Calculations on Sn substituting for Ti (14-fold site) in Ti6In2N (P4/mmm) (8.33% Sn) with r²SCAN yield a density of states N(E) averaged over approximately EF ± 0.4 eV of 1.080 states/eV per atom. Calculations on an arsenic-for-copper substitution (As(Cu)) in chalcopyrite copper aluminum diselenide (I4̄2d, no. 122) (25% As doping) with TASK yield a calculated largest gap near EF of 1.295 eV and a calculated highest occupied to lowest unoccupied eigenvalue gap of 1.295 eV. In the lab, undoped CuAlSe2 (I-42d) shows a band gap of 2.7 eV. Calculations on a (110)-oriented surface of cesium sodium titanium fluoride Cs₂NaTiF₆ (Fm3̄m, no. 225) (9.3-Å-thick slab) with HISS yield a calculated E_gap of 4.01 eV. Calculations on the (010) surface of Ru3GaAl2 (Cmmm) (12.6 Å film) with SevenNet-0 (machine-learned potential) yield a surface energy per unit area of 2.41 J/m². With PET-OMat-S (machine-learned potential), we obtain for Ta₃Ni intermetallic (Pm3̄n, no. 223) an enthalpy of formation of -0.07 eV per atom. With TM, we obtain for a gallium-for-indium substitution (Ga(In)) (site 2 of 3) in indium selenide In₅Se₆ (C2/m, no. 12) (1/15 substitution) (remark: doubtful: it includes the strain energy of another functional's geometry) a substitution energy E_sub of 0.28 eV. Calculations on a (110)-oriented surface of barium silver antimonide BaAg₃Sb₂ (C2/m, no. 12) (8.8-Å-thick slab) with r²SCAN yield a surface energy per unit area of 0.58 J/m². With r2SCAN+SOC, we obtain for a neutral ruthenium-site vacancy (V(Ru)) (next to 3 Al, 4 Nb and 1 Ti) in TiNb₂Ru₄Al intermetallic (R3̄m, no. 166) (32-atom host supercell, chemical potentials taken from the elemental phases) (remark: doubtful: it includes the strain energy of another functional's geometry) a formation enthalpy of 1.74 eV. Calculations on a slab cut parallel to the (110) plane of lithium chloride (LiCl) (approx. thickness 12 Å, Na instead of the outermost Li) with HSE yield a CBM depth below vacuum of 1.73 eV. Calculations on a (100)-oriented surface of ScPt₂Zn intermetallic (I4̄m2, no. 119) (3.8-Å-thick slab) with LDA (remark: doubtful) yield a work function φ of 3.85 eV. Calculations on a two-dimensional structure of antimony telluride (Sb₂Te₃) (P3̄m1, no. 164) (3-layer slab) with SCAN+rVV10 yield a cleavage energy of 0.28 J/m². Calculations on a neutral germanium-site vacancy (V(Ge)) (site 1 of 2) in La₈Ge₅Bi (I4̄, no. 82) (simulation box of 28 atoms) with HSE yield a density of states N(E) averaged over approximately EF ± 0.4 eV of 0.670 states/eV per atom. Calculations on a neutral Pb vacancy (next to 1 As and 5 I) in Pb4AsI5 (P-1) (30-atom cell, from the pure elements) with LDA (remark: doubtful: it includes the strain energy of another functional's geometry) yield a formation enthalpy of 2.43 eV. With BEEF-vdW, we obtain for Pb substituting for Al in LaYAl2 (Fm-3m) (1 in 16) (remark: doubtful) a substitution energy E_sub of 0.13 eV. With PET-MAD-S 1.6 (machine-learned potential), we obtain for a neutral titanium-on-molybdenum antisite (Ti(Mo)) in TiMoCN (P3̄m1, no. 164) (32-atom host supercell, chemical potentials taken from the elemental phases) a formation enthalpy of -1.62 eV. Calculations on the (111) surface of Rb2OsF6 (Fm-3m) (14.9 Å film) with HSE yield a highest spin moment of any atom of 1.247 μ_B.